First-principles data

At the PET-OMAD-S (machine-learned potential) level, K2AgRhCl6 [Fm-3m] (remark: without LO-TO splitting) shows a top optical phonon of 321 cm⁻¹.
At the SevenNet-0 (machine-learned potential) level, Fe2Co7Pt3 intermetallic [Cm] (remark: without LO-TO splitting) shows a top optical phonon of 276 cm⁻¹.
At the PET-OMAD-S (machine-learned potential) level, HfSn2PtS8 (hafnium tin platinum sulfide) [C2/m] (remark: without LO-TO splitting) shows a top optical phonon of 329 cm⁻¹.
According to MACE-MPA-0 (machine-learned potential), Sr2Ti3O8 (strontium titanium oxide) [C2/m] (remark: without LO-TO splitting) has a top optical phonon of 633 cm⁻¹.
At the SevenNet-l3i5 (machine-learned potential) level, MnPtCo2 intermetallic [P4/mmm] (remark: without LO-TO splitting) shows a top optical phonon of 232 cm⁻¹.
According to GGA-PBEsol, Ca2Mo2NO5 [P4/mmm] (remark: without LO-TO splitting) has a top optical phonon of 781 cm⁻¹.
At the vdW-DF-cx level, TeAsBr [P3m1] (remark: without LO-TO splitting) shows a top optical phonon of 238 cm⁻¹.
At the SevenNet-l3i5 (machine-learned potential) level, manganese(III) oxide [R-3] (biaxially strained by -2% in the (0001) plane) (remark: doubtful; without LO-TO splitting) shows a top optical phonon of 585 cm⁻¹.
At the r²SCAN level, LiLaSe2 (lithium lanthanum selenide) [R-3m] (remark: without LO-TO splitting) shows a top optical phonon of 245 cm⁻¹.
According to GGA-PBEsol, Ca2BiI [P4/mmm] (remark: without LO-TO splitting) has a top optical phonon of 175 cm⁻¹.
At the MACE-MPA-0 (machine-learned potential) level, SnGeS4 [P-42c] (remark: without LO-TO splitting) shows a top optical phonon of 359 cm⁻¹.
At the MACE-MPA-0 (machine-learned potential) level, Pb2Cd3SeTe4 [I4mm] (remark: without LO-TO splitting) shows a top optical phonon of 149 cm⁻¹.
According to PET-OMAD-S (machine-learned potential), Ga2Al5As4Bi3 [R3m] (remark: without LO-TO splitting) has a top optical phonon of 352 cm⁻¹.
According to MACE-MPA-0 (machine-learned potential), Ta5VAu2 [P-4m2] (remark: without LO-TO splitting) has a top optical phonon of 129 cm⁻¹.
At the PET-OMat-S (machine-learned potential) level, LiNbS2 (lithium niobium sulfide) [P-6m2] (remark: without LO-TO splitting) shows a top optical phonon of 377 cm⁻¹.
According to LDA, Ga2TeSe [P63mc] (remark: without LO-TO splitting) has a top optical phonon of 301 cm⁻¹.